{"formula": "Zn2SiO4", "sg": "I-42m", "case": "(100) surface, 7.1 Å film", "xc": "r²SCAN", "calculated VBM–CBM gap [eV]": 3.10, "expt.": "bulk Zn2SiO4 (willemite, R-3): band gap 5.4 eV"}
{"formula": "Sc2Co3Pt", "sg": "P63/mmc", "case": "neutral Co-on-Pt antisite, 36-atom cell, from the pure elements", "xc": "PBEsol", "defect formation energy [eV]": 1.34}
{"formula": "Ba3Ag5", "sg": "Cmcm", "xc": "HSE06", "N(E) within ~0.4 eV of EF [states/eV per atom]": 0.412}
{"formula": "MgCuZn2Se4", "sg": "I-42m", "xc": "HSE06", "calculated VBM–CBM gap [eV]": 0.00}